DFT results

We ran harmonic transition-state theory on r2SCAN+rVV10//rev-vdW-DF2 on the reaction Ir(CH2CHCHCH2)(Cp)* → Ir(cyclo[CCHCHCHCH])(CH2CHCHCH2)* + H* on Ir(211) (remark: the same calculation in rev-vdW-DF2 missed its lab check on barriers) and found that its log10 of the forward rate coefficient in s⁻¹ at 200 °C is 11.3, its log10 of the forward rate coefficient in s⁻¹ at 300 °C is 11.6 and its log10 of the forward rate coefficient in s⁻¹ at 400 °C is 11.9.
When the bond-breaking step N2H4* → NH2NH* + H* on chlorine-precovered molybdenum (110), 5.3 Cl nm⁻² (cell cross-section 1.12 nm^2) is calculated with harmonic transition-state theory on optB88-vdW//rev-vdW-DF2 (remark: the same calculation in rev-vdW-DF2 missed its lab check on clean surfaces' barriers; the layer rearranges into a higher form than its reference, and a lower one may exist), the log10 of the forward rate coefficient in s⁻¹ at 200 °C is 7.0, the log10 of the forward rate coefficient in s⁻¹ at 300 °C is 8.1, the log10 of the forward rate coefficient in s⁻¹ at 400 °C is 8.8 and the log10 of the reverse rate coefficient in s⁻¹ per surface site at 300 °C, for unit coverages of the reacting species is -0.4.